First-principles data

tetragonal YBi2O4Cl (P4/mmm), +2.25% [001] uniaxial strain, lateral dimensions fixed by PBE (remark: without LO-TO splitting) => ω_max(Γ) 517 cm⁻¹
rhombohedral Al2O3 (R3m), +2.4% uniaxial deformation along [0001] by GW (G0W0@PBEsol) => computed band gap E_g 6.60 eV; vs measured: unstrained Al2O3 (hR10, R-3c): band gap = 8.7 eV (ceramic, >99% purity)
rutile HfO2 by HSE06 => computed direct gap E_g,dir 5.522 eV; vs measured: HfO2 (phase not stated): smallest direct gap = 5.9 eV
trigonal Ga3Al5N8 (P3m1), P3m1 configuration, 12% heteroatomic pairs by PBEsol => mean atomic volume 10.8 Å³/atom
cubic CsK3Cl4 (Pm-3m), biaxial ε_∥ = +0.8%, (001) plane by CHGNet 0.3.0 (machine-learned potential) => ΔE vs. the undeformed cell 0.539 meV/atom, average in-plane normal stress (+ tensile, − compressive) 0.290 GPa
orthorhombic W3VS8 (Pmm2), +0.8% uniaxial deformation along [100] by GFN1-xTB (tight binding) => computed band gap E_g 0.00 eV
K2TaNbO6 (Fm-3m) by PBEsol => G_Hill 123.8 GPa, isotropic Young's modulus in the Voigt–Reuss–Hill (VRH) scheme 307.1 GPa, energy per atom referenced to the Pmm2 structure 0.84 meV/atom, isotropic Poisson ratio (VRH) 0.240, polycrystalline longitudinal elastic wave velocity v_l 7.857 km s⁻¹
monoclinic ZrGe3O8 (C2/m) by PBEsol => ⟨d⟩ from the Zr site to its 6 NNs 2.068 angstrom